r²SCAN ΔSCF on r²SCAN+rVV10 geometries run on hydroxylated α-Al2O3(1-102), with 4.1 terminal OH and 4.1 bridging OH per nm², surface Al atom (bonded to 6 O; 1.6 Å below the adsorbate-free surface's top heavy atom) beside reacted H2S (split into SH (on Al) and H (on O)), coverage 0.82 per nm² (remark: its lab check passed, but had no case like this; its calibration, in a metal, may not carry over; other products may be lower) finished: binding energy Eb of the aluminum 2p3/2 level with respect to the vacuum level of the surface without adsorbates (calibrated to one measured line) = 79.23 eV